First-principles data

crystal; space group; system; theory; remark; energy of formation [eV]
Y3ScRh8; R3m, rhombohedral; neutral V_Y center, lattice site 3a (0 0 0.5), μ_Y at the Y-rich limit; r²SCAN; -; 2.7
AlB2-type chromium diboride; P6/mmm, hexagonal; neutral V_B center, boron chemical potential at its upper limit; r²SCAN; -; 1.3
SmScHgTl; F-43m, cubic; neutral V_Hg center, mercury chemical potential at its upper limit; r²SCAN; -; 1.4
Ag2Ga2SeS3; C2; neutral Ga vacancy, Ga-rich; r²SCAN; -; 4.5
Pt9Ga3B4; P-62c; neutral Ga vacancy, Ga-rich; r²SCAN; -; 1.7
η-AuSn4; Ccce, orthorhombic; neutral V_Sn center, tin chemical potential at its upper limit; r²SCAN; -; 0.3
La3Ni2Pt2Ge4; Immm, orthorhombic; neutral V_Ni center, nickel chemical potential at its upper limit; r²SCAN; -; 0.8
RbMo3Te3; P63/m, hexagonal; neutral V_Te center, tellurium chemical potential at its upper limit; r²SCAN+rVV10; -; 2.8
ordered ZnSe0.8S0.2; R3m, rhombohedral; neutral V_S center, sulfur chemical potential at its upper limit; r²SCAN; -; 4.0
HfTiN2; I41/amd; neutral Ti vacancy, Ti-rich; r²SCAN; -; 2.0
Al4(P2S6)3; C2, monoclinic; neutral V_P center, P-rich growth conditions, 4c site at fractional coordinates (0.15, 0.18, 0.83); r²SCAN+rVV10; ends as S on P's site beside a vacancy of S; 2.3
TaVMn; Cmcm, orthorhombic; neutral v_Ta center, tantalum chemical potential at its upper limit; r²SCAN; ends as Mn on Ta's site beside a vacancy of Mn; 2.9
ZnPt3O6; Cmmm; neutral Pt vacancy, site 2b at 0.5 0 0, Pt-rich; r²SCAN; -; 1.0
Na2Th(PO4)2; C2/c, monoclinic; neutral V_Na center, Wyckoff position 8f (0.11, 0.19, 0.46), in the Na-rich limit; r²SCAN; -; 5.0
orthorhombic-I hafnium oxide; Pbca, orthorhombic; neutral V_Hf center, hafnium chemical potential at its upper limit; r²SCAN; -; 16.2
YSc4Al5; P4/mmm, tetragonal; neutral V_Sc center, 2g site at (0, 0, 0.21), under Sc-rich conditions; r²SCAN; -; 1.2